DFT results

* monoclinic VPt4S3Se7 (space group Cm, monoclinic), two-dimensional crystal, 2 layers thick: r2SCAN+D3(BJ) (remark: doubtful) ionization energy 5.24 eV